- alpha-Al₂O₃, lanthanum-lanthanum pair (LaAl–LaAl), energetically preferred configuration in each charge state: DFT-HSE06 (remark: the supercell may bias an open shell's anisotropy; a charge isn't stable at this strain; not checked against measurements) shift of the defect formation energy on +1.5% hydrostatic volume change, q = -1, Fermi level pinned at the valence band maximum -924 meV, formation energy at +2% (001) biaxial strain relative to the unstrained crystal, charge state -1, Fermi level at the valence band maximum -2540 meV